Calculated properties

formula  space group  method  result
AgSnSr  Pnma  r2SCAN  per-atom electron population of the occupied Ag(4d) states 9.8; occupied Ag 4d band centre relative to E_F -4.80 eV; per-atom electron population of the occupied Sn(5s) states 1.7; occupied Sn 5s band centre relative to E_F -7.14 eV; per-atom electron population of the occupied Sn(5p) states 3.7; occupied Sn 5p band centre relative to E_F -1.70 eV
poitevinite (CuSO4·H2O)  -  r²SCAN+U+rVV10  per-atom electron population of the occupied Cu(3d) states 9.2; DOS-weighted average of E − E_VBM over occupied Cu 3d states -3.05 eV; per-atom electron population of the occupied H(1s) states 0.4; DOS-weighted average of E − E_VBM over occupied H 1s states -7.23 eV; per-atom electron population of the occupied S(3p) states 1.2; DOS-weighted average of E − E_VBM over occupied S 3p states -6.27 eV
Ac3K4O8Pu  R-3m  r²SCAN+U  per-atom electron population of the occupied K(3p) states 5.9; DOS-weighted average of E − E_VBM over occupied K 3p states -14.77 eV; per-atom electron population of the occupied Ac(6d) states 1.1; DOS-weighted average of E − E_VBM over occupied Ac 6d states -3.58 eV; per-atom electron population of the occupied Ac(5f) states 0.4; DOS-weighted average of E − E_VBM over occupied Ac 5f states -3.03 eV
rhombohedral cobalt hexafluorozirconate  -  r²SCAN+U  per-atom electron population of the occupied Co(3d) states 7.1; DOS-weighted average of E − E_VBM over occupied Co 3d states -2.00 eV; per-atom electron population of the occupied Zr(4d) states 1.5; DOS-weighted average of E − E_VBM over occupied Zr 4d states -4.89 eV; per-atom electron population of the occupied F(2p) states 5.6; DOS-weighted average of E − E_VBM over occupied F 2p states -3.93 eV
Bi2Ca3HLi  Pnma  r²SCAN+rVV10  per-atom electron population of the occupied Bi(6s) states 1.8; DOS-weighted average of E − E_VBM over occupied Bi 6s states -10.04 eV; per-atom electron population of the occupied Bi(6p) states 5.0; DOS-weighted average of E − E_VBM over occupied Bi 6p states -1.42 eV; per-atom electron population of the occupied H(1s) states 1.6; DOS-weighted average of E − E_VBM over occupied H 1s states -3.78 eV
ScGaS2  P63/mmc  r2SCAN  per-atom electron population of the occupied Sc(3d) states 1.6; per-atom electron population of the occupied Ga(4s) states 1.8; DOS-weighted average of E − E_VBM over occupied Ga 4s states -4.46 eV; per-atom electron population of the occupied Ga(4p) states 1.0; per-atom electron population of the occupied S(3p) states 4.7; DOS-weighted average of E − E_VBM over occupied S 3p states -3.72 eV
C8H6Br2Cl2CuN4  P2_1/c  r²SCAN+rVV10  per-atom electron population of the occupied H(1s) states 0.6; DOS-weighted average of E − E_VBM over occupied H 1s states -6.60 eV; per-atom electron population of the occupied Br(4p) states 5.6; DOS-weighted average of E − E_VBM over occupied Br 4p states -1.51 eV; per-atom electron population of the occupied Cl(3p) states 5.0; DOS-weighted average of E − E_VBM over occupied Cl 3p states -3.81 eV
Ti8C4O3  C2/m  r2SCAN  per-atom electron population of the occupied Ti(3d) states 2.7; occupied Ti 3d band centre relative to E_F -3.30 eV; per-atom electron population of the occupied C(2p) states 3.4; occupied C 2p band centre relative to E_F -3.98 eV; per-atom electron population of the occupied O(2p) states 5.0; occupied O 2p band centre relative to E_F -7.27 eV
CSeTi3  Cmcm  r2SCAN  per-atom electron population of the occupied Ti(3d) states 3.0; occupied Ti 3d band centre relative to E_F -2.40 eV; per-atom electron population of the occupied C(2p) states 3.4; occupied C 2p band centre relative to E_F -3.75 eV; per-atom electron population of the occupied Se(4p) states 4.5; occupied Se 4p band centre relative to E_F -5.86 eV
KMnO6Os  P312  r2SCAN  per-atom electron population of the occupied O(2p) states 4.8; DOS-weighted average of E − E_VBM over occupied O 2p states -3.73 eV
Al3C3Cr2Sc4  C2/c  r2SCAN  per-atom electron population of the occupied Sc(3d) states 1.9; occupied Sc 3d band centre relative to E_F -2.28 eV; per-atom electron population of the occupied Cr(3d) states 5.0; occupied Cr 3d band centre relative to E_F -2.26 eV; per-atom electron population of the occupied Al(3p) states 2.3; occupied Al 3p band centre relative to E_F -2.60 eV
BiNiTi  Pmma  r²SCAN+rVV10  per-atom electron population of the occupied Bi(6p) states 3.4; occupied Bi 6p band centre relative to E_F -2.78 eV
CaMgSnAs2  Cmc21  r²SCAN+rVV10  per-atom electron population of the occupied Sn(5s) states 1.7; DOS-weighted average of E − E_VBM over occupied Sn 5s states -6.31 eV; per-atom electron population of the occupied Sn(5p) states 2.3; per-atom electron population of the occupied As(4s) states 1.7; DOS-weighted average of E − E_VBM over occupied As 4s states -10.45 eV; per-atom electron population of the occupied As(4p) states 4.5
CuGaU  P6_3/mmc  r2SCAN  per-atom electron population of the occupied U(6d) states 3.0; occupied U 6d band centre relative to E_F -3.10 eV; per-atom electron population of the occupied U(5f) states 3.0; occupied U 5f band centre relative to E_F -0.92 eV; per-atom electron population of the occupied Cu(3d) states 9.6; occupied Cu 3d band centre relative to E_F -3.42 eV
Tl2CaHfO6  R3  r2SCAN  per-atom electron population of the occupied Tl(6s) states 0.8; DOS-weighted average of E − E_VBM over occupied Tl 6s states -5.02 eV; per-atom electron population of the occupied Tl(6p) states 0.7; DOS-weighted average of E − E_VBM over occupied Tl 6p states -2.53 eV; per-atom electron population of the occupied Hf(5d) states 1.7; DOS-weighted average of E − E_VBM over occupied Hf 5d states -2.74 eV
Ba2O8V2Zn  P2_1/c  r2SCAN  per-atom electron population of the occupied O(2p) states 5.0; DOS-weighted average of E − E_VBM over occupied O 2p states -1.68 eV